DFT results

* greenockite (cadmium(II) sulfide), (101̄0) face, slab thickness = 18.1 Å: r²SCAN calculated Eg (direct) 1.685 eV; vs measured: bulk CdS (hexagonal, P63mc): band gap = 2.42 eV
* Ga₂NAs (R3m, no. 160): GGA-PBE lattice parameter a 3.633 angstrom, length of lattice vector c 18.25 angstrom
* Ca₃Ga₈ intermetallic (C2/m, no. 12): r²SCAN density of states N(E) averaged over approximately EF ± 0.4 eV 0.293 states/eV per atom
* Mn2ZnAl (P4/mmm), (110) surface, 7.7 Å film: GGA-PBEsol density of states N(E) averaged over approximately EF ± 0.2 eV 0.852 states/eV per atom, spin polarisation near the Fermi level -26.91 %, largest on-site spin moment 3.026 μB
* HfAlN (Pmn21), C substituting for N, 12.5% C: GGA-PBE density of states N(E) averaged over approximately EF ± 0.4 eV 0.200 states/eV per atom
* tungsten vanadium nitride (WVN₂) (P6₃/mmc, no. 194), neutral Bᵢ, 32-atom supercell, elemental reference states: revTPSS (remark: doubtful: it includes the strain energy of another functional's geometry) formation enthalpy 3.7 eV
* AlN (F-43m), Ge substituting for Al, 1 in 27: PBE+D3 energy of substitution 4.1 eV
* α2-trititanium aluminide, Ga_Al, on 1 of 6 sublattice sites: r²SCAN energy of substitution -0.2 eV